Simulation summary

gaseous HfOCl (name: chlorooxohafnium) was studied in CCSD(T)//ωB97X-D3(BJ) (remark: not checked against measurements), where its vertical ionization energy equals 7.70 eV, its adiabatic ionization energy equals 7.63 eV, its vertical electron affinity equals 2.04 eV, its adiabatic electron affinity equals 2.13 eV and its anion vertical detachment energy equals 2.19 eV.

Within DFT (r2SCAN), hexagonal LiAu₃Sn₄ (space group P6₃mc, No. 186) (crystal structure from r2SCAN) is found to have a ballistic conductance per area (across the (0001) plane) of 0.247 ×10¹⁵ S/m², a ballistic conductance per area (across the (10-10) plane) of 0.411 ×10¹⁵ S/m², a ballistic conductance per area (across the (11-20) plane) of 0.417 ×10¹⁵ S/m² and a ballistic conductance per area (across the (10-11) plane) of 0.412 ×10¹⁵ S/m².

The reaction O-AlEt2* + H2O + H2O → O-AlEt(OH)* + C2H6 + H2O (co-reactant's ligand exchange; following O-H* + AlEt3 → O-AlEt2* + C2H6; the grafted Al is bonded to one O and one OH of the surface) on silanol-terminated SiO₂(101) in the α-cristobalite structure, α_OH = 4.9 OH/nm² (single silanols only) (1.63 nm² supercell) was studied in rev-vdW-DF2//r2SCAN+rVV10 (remark: not checked against measurements), where its co-adsorption energy of both molecules before reaction (negative if bound) equals -1.43 eV, its reaction energy (from the separated reactants to the separated products) equals -1.89 eV, its reaction energy (from the separated reactants to the adsorbed products, before desorption) equals -3.01 eV and its desorption energy of both gaseous products equals 1.12 eV.

Within r2SCAN+rVV10, a single Rh adatom at a B step (with a triangular microfacet), with Cu in every second site of its edge, of Rh(111) (remark: this method missed its lab check on metal adatoms; the adatom is metastable, as it's lower once it enters or rearranges the surface; the slab's magnetism may be an artefact; the added element's arrangement is assumed) is found to have an adsorption energy at the step's foot, from the free atom (negative if bound) of -5.060 eV.

The reaction GeCl2(g) + H* → GeHCl2* (insertion in a surface bond) at a surface Ge atom next to Ge on (001)-oriented silicon with a chemisorbed hydrogen adlayer (2×1 reconstruction) (cell area 2.36 nm²) was studied in r2SCAN+rVV10, where its Ge-Ge distance at the transition state (a bond that the reaction forms) equals 2.56 Å, its Ge-H distance at the transition state (a bond that the reaction forms) equals 1.71 Å, its Ge-H distance at the transition state (a bond that the reaction breaks) equals 1.97 Å and its lower bound on the transition state's imaginary frequency equals 244 cm-1.

A Nbᵢ center in Si (charge 0, spin 1/2, about C3v symmetry, nucleus: Si with 4 Si at 2.36 Å, 5.93 Å from the atom with the most spin, mean of 3 alike) was studied in DD-PBE0 on HSE06 geometries (remark: sensitive to the k-mesh), where its net spin on the atom (in its Voronoi cell) equals 0.007 electrons.

Within r2SCAN + Boltzmann transport with a constant mean free path, orthorhombic Sc₃Ni₄Ge₄ (space group Immm, No. 71) (r2SCAN-relaxed structure, a < b < c) (remark: not checked against measurements) is found to have a transverse orbital magnetoresistance Δρ/ρ (averaged over three axes, with field times mean free path at 100 T nm) of 2.8 %, a transverse orbital magnetoresistance Δρ/ρ (averaged over three axes, with field times mean free path at 1000 T nm) of 65 %, a longitudinal orbital magnetoresistance Δρ/ρ (averaged over three axes, with field times mean free path at 100 T nm) of 1.3 % and a longitudinal orbital magnetoresistance Δρ/ρ (averaged over three axes, with field times mean free path at 1000 T nm) of 24 %.

Within HSE06 (partly with r2SCAN force constants) + T-matrix and Boltzmann transport, Mn on Al's site in α-Al2O3 (space group R-3c) (charge -1, 5 unpaired electrons, no free-carrier scattering, averaged over directions) (remark: the same calculation in r2SCAN missed its lab check on dopants that give free carriers; the defect's scattering is probably a little low; leaves out scattering by the defect's spin or reorientation) is found to have a lattice thermal conductivity at 300 K (1e17 defects/cm³) of 37.3 W/(m K), a lattice thermal conductivity at 300 K (1e18 defects/cm³) of 37.2 W/(m K), a lattice thermal conductivity at 300 K (1e19 defects/cm³) of 36.3 W/(m K), a lattice thermal conductivity at 300 K (1e20 defects/cm³) of 30.8 W/(m K) and a lattice thermal conductivity at 300 K (1e21 defects/cm³) of 18.6 W/(m K).